First-principles data

A thin film exposing the (001) face of Co2PtNi2 (t_film ≈ 8 Å, surface ∥ parent {110}_tet, Pd replacing the outermost Co) was studied in HISS, where its net moment equals 1.00 μB per atom.

Within DFT-r2SCAN, a thin film exposing the (001) face of MoIrAl (~11 Å slab cut parallel to {10-10} of the hexagonal parent structure, with Ru occupying the outermost Al sites) is found to have a net moment of 0.28 μB per atom.

Ba2TbSbO6 in Fm-3m was studied in DFT-HSE06, where its net moment equals 0.60 μB per atom.

Experimentally, CoPt (tetragonal, P4/mmm) has a saturation moment per atom of 1.18 μB. trigonal CoPt in P-3m1, no. 164 was studied in DFT-PBEsol, where its net moment equals 1.05 μB per atom.